First-principles data

r2SCAN+rVV10 predicts that the reaction O-H* + MoOCl4 → O-MoOCl3* + HCl at a full inhibitor layer of (dimethylamino)trimethylsilane (bound by SiMe3(NMe2) + H* → SiC3H9* + C2H7N; 2.8 per nm²) on amorphous SiO2 with 4.1 OH per nm² (1.45 nm² cell) (remark: one patch of a glass that a learned potential made; the slab has a lower form) has a length of the reacting H–Cl bond in the transition-state structure of 1.63 Å, a length of the reacting Mo–O bond in the transition-state structure of 2.17 Å, a length of the reacting O–H bond in the transition-state structure of 1.10 Å and a length of the reacting Mo–Cl bond in the transition-state structure of 3.34 Å. r2SCAN+rVV10 gives the reaction O-H* + MoCl5 → O-MoCl4* + HCl at a full inhibitor layer of ethanethiol (bound by EtSH + OH* → C2H5S* + H2O; 4.5 per nm²), less one molecule per cell, on amorphous Al2O3 film surface with an areal OH density of 7.2/nm² (1.11 nm² supercell) (remark: one patch of a glass that a learned potential made; the slab has a lower form) a length of the reacting H–Cl bond in the transition-state structure of 1.46 Å, a length of the reacting Mo–O bond in the transition-state structure of 1.91 Å, a length of the reacting O–H bond in the transition-state structure of 1.34 Å and a length of the reacting Mo–Cl bond in the transition-state structure of 2.70 Å.